First-principles data

Compound & Symmetry & Theory & Heat of formation [eV/atom] \\
\hline
NbTaCSi & P4/mmm & DFT (PBE) & 0.06 \\